crystal & case & method & remark & log10 of the zero-point-corrected reverse rate per second (at 125 °C) & log10 of the zero-point-corrected reverse rate per second (at 400 °C) \\
\hline
near-interfacial nitrogen vacancy in the Al2O3/GaN(0001) system & 6.2 Å into the GaN from interface 2, the N face, (000-1), of GaN against Al2O3, total charge +2, reaction: H in the N vacancy → the vacancy + H on a nearby anion & HISS + transition-state theory with a kT/h prefactor & one path at one site in one model; the products have a lower arrangement; not checked against measurements & 1.2 & 6.2 \\